Computed values

At the LDA against the same mixture relaxed again level, Pb$_2$Sc$_5$Zr$_2$N$_6$ (P6$_3$/mmc) (compare: mixture) shows a ΔE$_{LDA}$ vs. competing-phase mixture of 67 meV/atom.
According to LDA against the same mixture relaxed again, Mg$_3$WO$_6$ (R$\bar{3}$) (compare: mixture) has a ΔE$_{LDA}$ vs. competing-phase mixture of 38 meV/atom.
According to LDA against the same mixture relaxed again, BaMgIr (P4/nmm) (compare: mixture) has a ΔE$_{LDA}$ vs. competing-phase mixture of 31 meV/atom.
According to LDA against the same mixture relaxed again, Ta$_3$Ru$_8$Sn$_5$ (P4/mmm) (compare: mixture) has a ΔE$_{LDA}$ vs. competing-phase mixture of 35 meV/atom.